Calculated properties

At the GGA-PBEsol level, Bi replacing Al at the Σ5 [001](210) symmetrical tilt boundary of fcc Al (32-site bicrystal, 4.0 Å wide at its narrowest, GBs every 15 Å, one Bi atom per 0.18 nm² of GB, strained along the GB normal at 0 K with lateral lattice constants fixed, ε = 0 at the pristine bicrystal length, positive = tensile) (remark: not fully relaxed; a rearranged structure's, as it has already given way in part) shows a normal stress σ at a strain of 21% of 3.9 GPa.
According to GGA-PBEsol, Pb replacing Cu at the Σ5 [001](210) symmetrical tilt boundary of fcc Cu (30-site bicrystal, 3.6 Å wide at its narrowest, GBs every 12 Å, one Pb atom per 0.14 nm² of GB, strained along the GB normal at 0 K with lateral lattice constants fixed, ε = 0 at the pristine bicrystal length, positive = tensile) (remark: not fully relaxed) has a normal stress σ at a strain of 23.25% of 6.2 GPa and a normal stress σ at a strain of 24% of 7.1 GPa.
According to RPBE, interstitial O at the Σ3 (111)[1-10] symmetric tilt grain boundary in bcc Mo (one O atom per 0.17 nm² of boundary, pulled along its normal at 0 K with the lateral lattice held, 30-site bicrystal 4.5 Å across at its narrowest with boundaries 14 Å apart, strain counted from the clean bicrystal's length, tension positive) has a normal stress σ at a strain of 0% of -5.8 GPa, a normal stress σ at a strain of 3% of 4.8 GPa, a normal stress σ at a strain of 6% of 12.7 GPa, a normal stress σ at a strain of 9% of 16.7 GPa and a normal stress σ at a strain of 9.75% of 17.5 GPa.
According to RPBE, Th replacing Ir at the Σ5 [001](210) symmetrical tilt boundary of fcc Ir (30-site bicrystal, 3.9 Å wide at its narrowest, GBs every 13 Å, one Th atom per 0.17 nm² of GB, strained along the GB normal at 0 K with lateral lattice constants fixed, ε = 0 at the pristine bicrystal length, positive = tensile) has a normal stress σ at a strain of 0% of -26.5 GPa, a normal stress σ at a strain of 3% of -11.0 GPa, a normal stress σ at a strain of 6% of 1.3 GPa, a normal stress σ at a strain of 9% of 10.5 GPa, a normal stress σ at a strain of 12% of 16.9 GPa and a normal stress σ at a strain of 15% of 20.8 GPa.
At the r²SCAN level, B solute occupying an interstice in the Σ3 (111)/[1-10] symmetric tilt GB of bcc W (30-site bicrystal, 4.5 Å wide at its narrowest, GBs every 14 Å, one B atom per 0.17 nm² of GB, strained along the GB normal at 0 K with lateral lattice constants fixed, ε = 0 at the pristine bicrystal length, positive = tensile) shows a normal stress σ at a strain of 18% of 41.5 GPa, a normal stress σ at a strain of 21% of 44.0 GPa and a normal stress σ at a strain of 22.5% of 44.8 GPa.